Simulation summary

CaSn3F12 (P-1), gap: G0W0 | the Bethe-Salpeter equation (on r²SCAN's bands) | BSE binding energy of the lowest singlet exciton 1.301 eV | E(first bright exciton) − E(S1) 0.000 meV | offset above S1 of the lowest singlet exciton that is not optically dark 0.000 meV | first bright exciton's total oscillator strength 1.35 per nm³ | lowest bright exciton oscillator strength for optimally polarised light 4.0 per nm³ | ΔEST 698.5 meV
O₄SbSc (Pnc2) | the Bethe-Salpeter equation (on r²SCAN's bands) | BSE binding energy of the lowest singlet exciton 0.428 eV | E(first bright exciton) − E(S1) 127 meV | offset above S1 of the lowest singlet exciton that is not optically dark 0.000 meV | first bright exciton's total oscillator strength 0.35 per nm³ | lowest bright exciton oscillator strength for optimally polarised light 1.0 per nm³ | ΔEST 95.7 meV